Simulation summary

crystal, system, method, remark, ¹⁷O quadrupolar coupling constant C_Q [MHz], asymmetry parameter η of the electric field gradient tensor
underdense amorphous InGaZnO4 of density 5.53 g/cm³, "O atom (bonded to 2 In and 1 Zn; 2.87 Å from the defect) at interstitial H (charge -1; as H on metal; nearest metals In at 1.8 Å, In at 2.1 Å, Zn at 2.9 Å, In at 3.4 Å and In at 3.5 Å)", r2SCAN, such values missed their lab check; a learned potential made the glass; usually not the lowest form at this charge, 5.39, 0.08